DFT results

HSE06 gives near-interface Ge_Si in an a-SiO2/a-InGaZnO4 stack (at a depth of 5.7 Å in amorphous SiO2 from interface 2, 4-fold coordinated by O) (remark: one site in one model; shallow levels aren't counted) a stable charge across the gap of amorphous InGaZnO4 of 0.00 e.